At the r2SCAN+D3(BJ) level, a neutral missing K atom (6-fold site) in trigonal K3NaP2O6F2 [P-3m1] (28-atom simulation cell) (remark: doubtful) shows a net spin moment of the cell of 1 μB.
At the LDA level, a (100)-oriented surface of monoclinic Pt2Pd2Ni5 [C2/m] (slab thickness = 10.4 Å) shows a work function of 5.13 eV.
According to r2SCAN, substitutional La on the Sr site in orthorhombic SrHgPb [Cmc21] (sublattice concentration 1/8) has a density of states within about 0.4 eV of the Fermi level of 0.340 states/eV per atom.
According to WC, a (110)-oriented surface of tetragonal LiPdH [P4/mmm] (slab thickness = 15.6 Å) (remark: doubtful: it includes the strain energy of another functional's geometry) has a surface energy of 1.20 J/m2.
According to r2SCAN, a (010)-oriented surface of orthorhombic K2PdS2 [Cmc21] (slab thickness = 22.9 Å) has a calculated smallest direct gap of 0.823 eV.
According to PBEsol, Pt substituting for Al (next to 1 C and 3 N) in Al6C3N2 [R-3m] (1 in 24) (remark: doubtful: the moment doesn't fit the electron count, so bands are partly filled on this k-mesh) has a calculated gap between filled and empty levels of 0.000 eV.
According to HSE06, substitutional Mo on the Fe site in rhombohedral MnFe3Si4 [R3] (sublattice concentration 1/12) has a density of states within about 0.4 eV of the Fermi level of 0.261 states/eV per atom, a spin polarisation near the Fermi level of -20.26 %, a net spin moment of the cell of 28.43 μB and a largest spin moment on one atom of 2.918 μB.
According to HSE06, the (11-20) surface of Mn2Rh3Sb [P-3m1] (8.7 Å film) has a net moment of 1.65 μB/atom.
At the r2SCAN level, orthorhombic Sc6Zn5Si [Cmmm] shows an energy of formation of -0.47 eV/atom.
At the HSE06 level, a neutral In antisite on the Ti site (next to 4 Sn and 8 Ti) in tetragonal Ti5In2Sn [I4/mmm] (pure-element reservoirs, 40-atom supercell) (remark: doubtful: it includes the strain energy of another functional's geometry) shows a defect formation energy of 0.31 eV.
According to r2SCAN, a 2D form of monoclinic ordered PtS1.5Se0.5 [P2/m] (2-layer) has an electron affinity of 4.74 eV.
At the rVV10 level, substitutional Cu on the Ta site (site 1 of 2) in 6R-TaS2 [R3m] (sublattice concentration 1/8) shows a density of states within about 0.4 eV of the Fermi level of 0.534 states/eV per atom.